Simulation summary

## RuAl in Pm-3m, random substitution of aluminum by ruthenium, 2.8 per 100 lattice sites, or 6% of the Al sites, begun with parallel moments
DFT (PBEsol) results
d$_{min}$(Al–Al): 2.90 Å
minimum Al–Ru nearest-neighbor distance: 2.53 Å
d$_{min}$(Ru–Ru): 2.52 Å